Simulation summary

## Cr2ZrGeTe6 [Fdd2]
HSE results
calculated bandgap: 0.54 eV

## MgCN2 [C2/m]
DD-RSH-CAM results
calculated Eg^dir − Eg (DD-RSH-CAM): 0.16 eV